Computed values

Within SCAN, Ir3Pt2Al5 (P4/mmm, No. 123) (ε_biax = +2% in the (001) plane, all other strains zero) is found to have a computed band gap of 0.00 eV.

Within r²SCAN, Mo2Cr3C2 (C2/m) (+2.4% uniaxial strain along [100]) is found to have a longest distance from Cr to its first shell of neighbours of 2.088 Å and a mean transverse strain of -0.785 %.

Within MS0, CuAlSTe (Pmm2, No. 25) (remark: doubtful: it includes the strain energy of another functional's geometry) is found to have an energy relative to the I212121 order of 11.31 meV/atom.

Li2HgSiS3Se (Cm, No. 8) was studied in evGW0@r2SCAN, where its computed band gap equals 3.26 eV.

Within HSE06, Nb2Se5 (Pmma, No. 51) is found to have a computed band gap of 0.00 eV.

Mn5Te4 (I4/m, No. 87) (ferromagnetic configuration) was studied in HSE06, where its computed band gap equals 0.00 eV.

TaSiAs (P3_112, No. 151) was studied in PBEsol (remark: doubtful: the average over energy may be far from the value at the Fermi level itself, and can even change the other way), where its density of states within about 0.2 eV of the Fermi level equals 0.437 states/eV per atom.

Na2IrF6 (P-31m, No. 162) (at a pressure of 10 GPa) was studied in PBEsol, where its density of states within about 0.2 eV of the Fermi level equals 0.791 states/eV per atom, its spin polarisation near the Fermi level equals -98.96 % and its largest spin moment on one atom equals 0.476 μB.

FeAlSn (I4mm, No. 107) (ε_biax = +2.25% in the (001) plane, all other strains zero) was studied in PBEsol (remark: doubtful), where its energy relative to the unstrained cell equals 12.48 meV/atom.

Ga3Al2P4Sb (R3m, No. 160) (ε_biax = -2.25% in the (11-20) plane, all other strains zero) was studied in r²SCAN, where its energy relative to the unstrained cell equals 14.59 meV/atom and its mean in-plane stress, positive in tension equals -4.856 GPa.

HfPd7 (Fm-3m) (at 1.5 GPa) was studied in PBEsol, where its density of states within about 0.2 eV of the Fermi level equals 0.894 states/eV per atom.

Mn8Co10NiPd (I4/mmm, No. 139) was studied in LDA, where its density of states within about 0.4 eV of the Fermi level equals 1.327 states/eV per atom, its spin polarisation near the Fermi level equals 20.51 % and its largest spin moment on one atom equals 2.464 μB.